{"formula": "Al2 Be1 N4 Si1", "sg": "No. 121", "xc": "r2SCAN's harmonic phonons, and in part a learned potential's expansion of a structure that it relaxed and DFT didn't", "zero-point shift of the gap, with r2SCAN's phonons [meV]": -394, "shift of the gap at 300 K from the static crystal's, with r2SCAN's phonons [meV]": -431, "change of the gap with temperature near 300 K, with r2SCAN's phonons [meV/K]": -0.290}